## slab model of the tetragonal HfO₂ (101) surface (P42/nmc, free-standing, 6 cation layers), Miller indices referred to a 3.6 × 3.6 × 5.2 Å cell, clean surfaces, 2 Sc substituting for Hf and 1 O vacancy per 45 Å² cell, dopants in the central layers
one-shot HSE06 on r²SCAN+rVV10 orbitals and geometries results
remark: not checked against measurements; includes the doped film's leaving its phase
solution energy (taking up bixbyite Sc2O3 and giving off monoclinic HfO2): -0.377 eV per Sc